## LuIr in P63/mmc, +2.4% uniaxial strain along [0001], other dimensions held
PBEsol results
N(E) within ~0.2 eV of E_F: 0.962 states/eV per atom
average electron speed at the Fermi level: 3.457 10⁵ m/s
total energy per atom referenced to zero strain: 8.481 meV/atom
uniaxial normal stress (compression negative): 4.934 GPa

## Fe3Co4Ge in P4/mmm, at 2 GPa
r2SCAN+rVV10 results
N(E) within ~0.2 eV of E_F: 0.281 states/eV per atom
spin polarisation in the vicinity of the Fermi level: 8.92 %
largest local magnetic moment (spin contribution): 3.144 Bohr magnetons

## HfZr3 in Pmm2
HSE06 results
N(E) within ~0.2 eV of E_F: 0.551 states/eV per atom

## EuZnSi in P63/mmc
HISS results
N(E) within ~0.2 eV of E_F: 0.117 states/eV per atom
spin polarisation in the vicinity of the Fermi level: 81.50 %
largest local magnetic moment (spin contribution): 6.984 Bohr magnetons

## Ca2HfZrSbP3 in Pm, -1% biaxial strain in the (001) plane
vdW-DF3-opt2 results
N(E) within ~0.2 eV of E_F: 0.188 states/eV per atom

## AuMgBi in F-43m, at 3 GPa
r²SCAN results
N(E) within ~0.2 eV of E_F: 0.196 states/eV per atom
average electron speed at the Fermi level: 8.836 10⁵ m/s

## NbMoSSe3 in P3m1
LDA results
N(E) within ~0.2 eV of E_F: 0.475 states/eV per atom

## TaW2S4 in C2/m, on the lattice of VW2S4
r²SCAN results
N(E) within ~0.2 eV of E_F: 0.474 states/eV per atom

## C2SiGe3 in Imm2
PBEsol results
N(E) within ~0.2 eV of E_F: 0.170 states/eV per atom

## Ti5Rh4Al in P4/mmm
vdW-DF results
N(E) within ~0.2 eV of E_F: 1.185 states/eV per atom

## Sc2SbBi in P63/mmc, at 1 GPa
PBEsol results
N(E) within ~0.2 eV of E_F: 0.240 states/eV per atom

## Ca2ZnAl in Cmcm
r²SCAN results
N(E) within ~0.2 eV of E_F: 0.614 states/eV per atom

## NbW3MoC5 in P3m1
PBEsol results
N(E) within ~0.2 eV of E_F: 0.274 states/eV per atom
G_H: 237.8 GPa
Young's modulus E in the Hill approximation: 588.4 GPa
C11: 638.3 GPa
C12: 245.9 GPa
C13: 175.8 GPa

## CaYC4 in Cmmm
LDA results
N(E) within ~0.2 eV of E_F: 0.160 states/eV per atom

## LaCuGa2 in R-3m, on the lattice of LaAuGa2
r²SCAN results
N(E) within ~0.2 eV of E_F: 0.432 states/eV per atom
average electron speed at the Fermi level: 5.594 10⁵ m/s

## Hf3TaN in Pm-3m
SG4 results
N(E) within ~0.2 eV of E_F: 0.561 states/eV per atom

## CrSnO2 in P63/mmc, -0.75% biaxial strain in the (11-20) plane
r²SCAN results
N(E) within ~0.2 eV of E_F: 0.100 states/eV per atom
spin polarisation in the vicinity of the Fermi level: 4.68 %
largest local magnetic moment (spin contribution): 2.621 Bohr magnetons
total energy per atom referenced to zero strain: 1.285 meV/atom
half-trace of the in-plane stress tensor (compression negative): -2.190 GPa

## TiAlO3 in R-3, on the lattice of TiRuO3
r²SCAN results
N(E) within ~0.2 eV of E_F: 0.263 states/eV per atom
spin polarisation in the vicinity of the Fermi level: 100 %
largest local magnetic moment (spin contribution): 0.763 Bohr magnetons

## Nb3Rh in Pm-3n
LDA results
N(E) within ~0.2 eV of E_F: 0.793 states/eV per atom

## CsNa2Bi in Pmmn, -1.5% uniaxial strain along [010]
LDA results
N(E) within ~0.2 eV of E_F: 0.173 states/eV per atom

## In3AuP4 in I-42m
rev-vdW-DF2 results
N(E) within ~0.2 eV of E_F: 0.526 states/eV per atom

## Zr2V3Mn in R-3m
LDA results
N(E) within ~0.2 eV of E_F: 1.163 states/eV per atom

## Mo2Si3C5 in R3m, +2% biaxial strain in the (0001) plane
HSE06 results
N(E) within ~0.2 eV of E_F: 0.223 states/eV per atom
total energy per atom referenced to zero strain: 12.57 meV/atom
half-trace of the in-plane stress tensor (compression negative): 9.094 GPa

## Mn2CoGe in F-43m, -1% biaxial strain in the (001) plane
rSCAN results
remark: doubtful: the run may have ended in a false, metastable or unconverged electronic or spin state
N(E) within ~0.2 eV of E_F: 0.482 states/eV per atom
average electron speed at the Fermi level: 4.072 10⁵ m/s
spin polarisation in the vicinity of the Fermi level: -22.78 %
largest local magnetic moment (spin contribution): 3.768 Bohr magnetons